Simulation summary

With HSE06, we obtain for H2 In3 P1 Te3 (No. 1) a theoretical band gap of 2.49 eV.
Calculations on the strontium ruthenium zinc phosphide SrRuZnP₂ (No. 129) with r²SCAN yield a theoretical band gap of 0.00 eV.
Calculations on Ba2ThP2S (P-3m1) with HSE06 yield a theoretical band gap of 1.22 eV.
With an optimally tuned hybrid with spin-orbit coupling, we obtain for ReO3-type CaHfF₆ a theoretical band gap of 13.16 eV.
Calculations on Sc₃Ti₅Nb₈ intermetallic (No. 221) with r²SCAN yield a theoretical band gap of 0.00 eV.
In the lab, As2 S1 Se2 (amorphous) shows an optical gap of 1.94 eV. Calculations on As2 S1 Se2 (No. 166) with r2SCAN+rVV10 yield a theoretical band gap of 0.62 eV.
Calculations on Cs2 Sb1 Sc1 Te4 (No. 10) with HSE06 yield a theoretical band gap of 1.66 eV.
Calculations on H1 O2 Y1 (No. 198) with PBE yield a theoretical band gap of 5.15 eV.